Calculated properties

formula  system  method  remark  V contribution to the conduction band minimum [%]  conduction band edge spin splitting (minority minus majority) [eV]
ZnO (P63mc) with V on 2.78% of the Zn sites (1.2×10²¹ cm⁻³)  periodic array of neutral dopants, at the undoped r2SCAN lattice, no spin-orbit coupling  LAK on r2SCAN geometries  not checked against measurements  1.0  0.015